Computed values

Compound  Space group  System  Theory  Result  experiment
Nb₅WOs₂  P3₁21  (10-11)-oriented surface  r2SCAN  workfunction 4.1 eV  -
Cd3ZnO4  R-3m  -  DD-RSH-CAM with spin-orbit coupling  theoretical DD-RSH-CAM minimum direct gap minus fundamental gap 0.09 eV  -
BaCu₃Al₂  Cmcm  -  r2SCAN  surface energy of the most stable facet and termination 0.60 J m-2  -
Bi₄InTe₇  P-3m1  -  r2SCAN+rVV10  magnetic moment per atom 0.0 μB per atom  -
Cs₁₅NaPd₈I₁₆Cl₃₂  C2  (1 1 -1)-oriented surface  r2SCAN  surface energy per unit area 0.1 J m-2  -
Bi4Ge3O12  I-43d  (110) surface  r2SCAN  surface energy per unit area 0.8 J m-2  -
Ca₂Pd₃Ag₁₄  R-3m  (01-12)-oriented surface  r2SCAN  workfunction 4.0 eV  -
La₃Ag₃Sb₄  I-43d  -  HSE06  theoretical band gap Eg 0.8 eV  -
KNaMo₃O₁₀  Pnma  -  r2SCAN+U  bulk modulus K 37 GPa  -
AgGaSi₃H₂Br₂Cl  C2/m  -  HSE06 with spin-orbit coupling where it matters, averaged at 300 K, over all directions  average hole effective mass (HSE06) 0.56 m_e  -
Ba₃NiCu₂  Cmcm  -  r2SCAN  enthalpy of formation 0.0 eV atom⁻¹  -
Zn₅Al₃CrTa₃N₁₂  Pc  -  r2SCAN  cell volume per atom 12 Å³ per atom  -
beryllium telluride (BeTe)  P4₂/mnm  -  HSE06  theoretical smallest direct gap 2.90 eV; bandgap calculated with spin–orbit coupling (SOC) 2.32 eV  BeTe (F-43m): smallest direct gap = 4.2 eV; BeTe (zinc blende, F-43m): band gap = 2.8 eV (300 K, indirect, optical reflection)
Ir₁₃Al₁₂Si₁₆  Pm-3m  -  PBEsol  density 8.87 g cm⁻³; energy relative to the most stable decomposition products 5 meV/atom; N(EF) 0.27 per eV per atom  -
Nb2O3  C2/c  -  r2SCAN  enthalpy of formation -2.4 eV atom⁻¹  -
Nb₅S₈  C2/m  -  r2SCAN+rVV10  cell volume per atom 20 Å³ per atom  -